crystal	space group	system	method	remark	result
iron aluminate spinel	-	gold dopant on an iron site, 1 in 4	DFT-PBEsol	-	cell spin magnetic moment 4.02 Bohr magnetons; maximum spin magnetic moment on a single atom 3.316 Bohr magnetons
trigonal cadmium metaarsenate	P-31m	neutral arsenic vacancy, 27-atom cell	PBEsol+D3(BJ)	-	cell spin magnetic moment 5.002 Bohr magnetons; maximum spin magnetic moment on a single atom 0.561 Bohr magnetons
cubic Sc<sub>2</sub>Sn<sub>2</sub>O<sub>7</sub>	Fd-3m	neutral scandium vacancy, 44-atom cell	DFT-PBEsol	doubtful: the moment doesn't fit the electron count, so bands are partly filled on this k-mesh	cell spin magnetic moment 2.752 Bohr magnetons; maximum spin magnetic moment on a single atom 0.191 Bohr magnetons
monoclinic GaAl<sub>6</sub>As<sub>7</sub>	Cm	neutral arsenic vacancy (site 6 of 7), 42-atom cell	PBE+D3	doubtful: the moment doesn't fit the electron count, so bands are partly filled on this k-mesh	cell spin magnetic moment 0.751 Bohr magnetons; maximum spin magnetic moment on a single atom 0.066 Bohr magnetons
tetragonal Ba<sub>4</sub>Zr<sub>2</sub>HfTiO<sub>12</sub>	I4mm	nitrogen dopant on an oxygen site (site 5 of 5), 4.17% N	optB88-vdW	-	cell spin magnetic moment 1 Bohr magnetons; maximum spin magnetic moment on a single atom 0.736 Bohr magnetons
hafnium trisulfide	-	arsenic dopant on a sulfur site (4-fold site) in a sheet, 8.33% As	DFT-PBEsol	doubtful	cell spin magnetic moment 0.108 Bohr magnetons; maximum spin magnetic moment on a single atom 0.018 Bohr magnetons
orthorhombic PtNi<sub>3</sub>	Cmmm	copper dopant on a nickel site (next to 8 Ni and 4 Pt), 4.17% Cu	DFT-PBEsol	doubtful	cell spin magnetic moment 16.74 Bohr magnetons
In2GaAlP4	R3m	neutral P-on-Ga antisite, 32-atom cell	DFT-PBE	doubtful	cell spin magnetic moment 0.207 Bohr magnetons; maximum spin magnetic moment on a single atom 0.022 Bohr magnetons